Calculated properties

According to DFT (PBE), neutral Nb on the Al site (NbAl) (next to 8 Al, 3 Nb and 1 Ta) in ordered Ta0.5Nb0.5Al3 (space group C2/m) (24-atom cell, from the pure elements) (remark: doubtful: it includes the strain energy of another functional's geometry) has an E_form of 1.87 eV.

At the r2SCAN meta-GGA level, the neutral Al vacancy (VAl) (site 2 of 2) in strontium dialuminate (SrAl4O7) (space group C2/c) (24-atom cell, from the pure elements) (remark: doubtful: it includes the strain energy of another functional's geometry) shows an E_form of 13.47 eV.

At the optB86b-vdW level, a neutral Pb vacancy in galena (PbS) (space group Fm-3m) (32-atom cell, S-rich) (remark: doubtful: it includes the strain energy of another functional's geometry) shows an E_form of 1.48 eV.

According to DFT (PBEsol), the neutral O vacancy (VO) (site 7 of 8) in ordered Zr0.25Ti0.75O2 (space group Cm) (36-atom cell, from the pure elements) has an E_form of 5.35 eV.

At the r2SCAN meta-GGA level, the neutral Li vacancy (VLi) (13-fold site) in Li15Si4 (space group I-43d) (38-atom cell, Li-rich) (remark: doubtful: it includes the strain energy of another functional's geometry) shows an E_form of 1.35 eV.

According to MACE-MPA-0 (machine-learned potential), the neutral In vacancy (VIn) in AlGa2InO6 (space group R3) (40-atom cell, from the pure elements) has an E_form of 7.35 eV.

At the r2SCAN meta-GGA level, the neutral C vacancy (VC) (site 1 of 4) in C4MoSi3 (space group P3m1) (32-atom cell, from the pure elements) shows an E_form of 0.86 eV.

At the PBE+D3(BJ) level, neutral S on the Se site (SSe) (site 2 of 5) in MoS3Se5W3 (space group P3m1) (36-atom cell, from the pure elements) shows an E_form of -0.60 eV.